Computed values

Task: estimate the DFT-HSE06 result for complex of Ti_W and a nearby H adatom in unsupported monolayer 2H-WS2 (remark: the same atoms are lower as another defect; the spin is unsure; such sites, shapes and spins missed their lab check).
Answer: total spin magnetization for charge state +1 2 μB

Task: estimate the DFT-HSE06 result for a regular arsenic-arsenic bond near the interface of Al2O3 with the arsenic-terminated (001) face of In0.5Ga0.5As (1.2 Å into the In0.5Ga0.5As from interface 2, the lower As-terminated (001) face of In0.5Ga0.5As against Al2O3, at a site bonded to 1 Al + 1 As + 1 Ga + 1 In) (remark: one site in one model).
Answer: total spin moment in charge state 0 0.00 μB and smallest As-As interatomic distance across the vacant site (charge state 0) 2.47 Å

Task: estimate the DFT-HSE06 result for interstitial C at the interfaces of SiO2 with both polar surfaces of 4H-SiC (0.9 Å from the C-face 4H-SiC (000-1) interface (interface 2) into the amorphous SiO2, (2 O + 1 Si) bonded at q = +1, (2 O + 2 Si) bonded at q = -2) (remark: one site in one model; the defect moves or rebonds away from this site).
Answer: total spin moment in charge state -2 0.00 μB, distance from the C atom to its nearest bonded neighbor, O, in the -2 charge state 1.418 Å and IAO partial charge on C (charge state -2) -0.16 e

Q: What does DFT-HSE06 give for an adatom of Te on free-standing monolayer 2H-WTe2 (remark: such sites, shapes and spins missed their lab check)?
A: The total spin magnetization for charge state 0 is 0.0 μB and the total spin magnetization for charge state -1 is 1 μB.

Task: estimate the DFT-HSE06 result for H_i near the a-Al2O3/a-In3GaZn2O8 interface (host a-Al2O3, depth from interface 2: 0.2 Å, bonded neighbors: 1 O at q = +1, 1 Ga at q = -1) (remark: one site in one model; its depth differs with its charge).
Answer: total spin moment in charge state +1 0.00 μB, distance from the H atom to its nearest bonded neighbor, O, in the +1 charge state 0.984 Å and IAO partial charge on H (charge state +1) 0.38 e

Q: What does DFT-HSE06 give for O_i near the a-SiO2/a-InGaZnO4 interface (on the a-InGaZnO4 side, 1.1 Å from interface 2, bonds: 3 In at charge +2, 1 Ga and 2 Zn at charge -2) (remark: one site in one model)?
A: The total spin moment in charge state -1 is 1 μB, the distance from the O atom to its nearest bonded neighbor, Zn, in the -1 charge state is 1.884 Å, the IAO partial charge on O (charge state -1) is -0.75 e and the largest atomic Hirshfeld spin population, on O, charge state -1 is 0.50 μB.

Q: What does DFT-HSE06 give for In on Hf's site near the interface of amorphous HfO2 on amorphous InGaZn4O7 (1.1 Å into the amorphous HfO2 from interface 1, at a site bonded to 7 O) (remark: one site in one model)?
A: The total spin moment in charge state -1 is 0.00 μB, the distance from the In atom to its nearest bonded neighbor, O, in the -1 charge state is 2.076 Å and the IAO partial charge on In (charge state -1) is 1.14 e.

Q: What does DFT-HSE06 give for a Si dangling bond (backed by two Si and one Ge, a centre of the Pb family) near the interface of SiO2/Si0.5Ge0.5(001) interface with the Si0.5Ge0.5 strained to Si (within Si0.5Ge0.5, 0.9 Å from interface no. 1) (remark: one site in one model)?
A: The total spin moment in charge state 0 is 1 μB, the minimum bond length at the Si atom (Si–Si bond), charge state 0 is 2.295 Å, the IAO partial charge on Si (charge state 0) is -0.06 e and the largest atomic Hirshfeld spin population, on Si, charge state 0 is 0.56 μB.

Q: What does DFT-HSE06 give for complex of Ti_Mo and a nearby H adatom in unsupported monolayer 2H-MoSe2 (remark: the same atoms are lower as another defect; such sites, shapes and spins missed their lab check)?
A: The total spin magnetization for charge state +1 is 2 μB, the distance from Ti to the nearest Se atom, charge state q = +1 is 2.50 Å, the Bader charge of Ti for the defect in charge state +1 is 1.59 e, the distance from H to the nearest Se atom, charge state q = +1 is 1.48 Å, the vertical height of H above the outermost atomic layer of the monolayer, charge state +1 is 1.30 Å and the Bader charge of H for the defect in charge state +1 is -0.01 e.

Task: estimate the DFT-HSE06 result for oxygen-vacancy–fluorine complex near the interface of an amorphous Al2O3 film on amorphous InGaZnO4 (0.7 angstroms inside the InGaZnO4 (amorphous) from interface 2) (remark: one site in one model).
Answer: total spin moment in charge state +1 0.00 μB, distance from the F atom to its nearest bonded neighbor, Al, in the +1 charge state 1.724 Å and IAO partial charge on F (charge state +1) -0.51 e

Q: What does DFT-HSE06 give for oxygen-vacancy–nitrogen complex near the interface of an amorphous HfO2 film on amorphous InGa3Zn2O8 (0.2 angstroms inside the HfO2 (amorphous) from interface 1) (remark: one site in one model; the passivant doesn't stay bonded at the defect)?
A: The total spin moment in charge state +4 is 1 μB, the distance from the N atom to its nearest bonded neighbor, O, in the +4 charge state is 1.138 Å, the IAO partial charge on N (charge state +4) is 0.19 e and the largest atomic Hirshfeld spin population, on N, charge state +4 is 0.55 μB.

Task: estimate the DFT-HSE06 result for near-interfacial V_O in an amorphous Al2O3/InGaZn4O7 bilayer, both layers amorphous (at a depth of 5.1 Å in amorphous Al2O3 from interface 2, 3-fold coordinated by Al) (remark: one site in one model).
Answer: total spin moment in charge state +2 0.00 μB and smallest Al-Al interatomic distance across the vacant site (charge state +2) 3.13 Å

Q: What does DFT-r2SCAN give for an interstitial In atom in a-SiOₓ (x = 1.5) (charge state +1, averaged over cells) (remark: the glass is a bond-switching model)?
A: The transition-state total magnetic moment for migration is 0 μB, the minimum In–neighbour separation at the saddle point of the migration path is 2.40 Å and the strain energy of the amorphous host at the migration saddle point is 0.75 eV.

Q: What does DFT-HSE06 give for a regular Si-Si bond with added H near the interface of SiO2 on Si(001) (0.2 Å into the amorphous SiO2 from interface 2) (remark: one site in one model; the passivant doesn't stay bonded at the defect; the defect moves or rebonds away from this site)?
A: The total spin moment in charge state +1 is 0.00 μB, the distance from the H atom to its nearest bonded neighbor, Si, in the +1 charge state is 1.626 Å and the IAO partial charge on H (charge state +1) is -0.15 e.

Q: What does DFT-HSE06 give for O_i near the a-Al2O3/a-InGa3Zn2O8 interface (1.2 Å into the amorphous Al2O3 from interface 2, bonded to 1 Ga + 1 O + 1 Zn at charge +2, bonded to 2 Al + 1 Zn at charge -2) (remark: one site in one model)?
A: The total spin moment in charge state -2 is 0.00 μB, the distance from the O atom to its nearest bonded neighbor, Al, in the -2 charge state is 1.742 Å and the IAO partial charge on O (charge state -2) is -1.00 e.

Q: What does DFT-HSE06 give for NH2 substituting for Se in freestanding monolayer 2H-WSe2 (remark: such sites, shapes and spins missed their lab check)?
A: The total spin magnetization for charge state +1 is 0.0 μB, the total spin magnetization for charge state 0 is 1 μB and the total spin magnetization for charge state -1 is 0.0 μB.